Simulation summary

When cobalt(0001) surface in R-3m (t_film = 6.7 Å) is calculated with r2SCAN+rVV10, the net magnetic moment μ is 1.88 Bohr magnetons per atom.
When SnHg3S4 in I-42m is calculated with DFT-LDA, the calculated energy gap is 0.70 eV.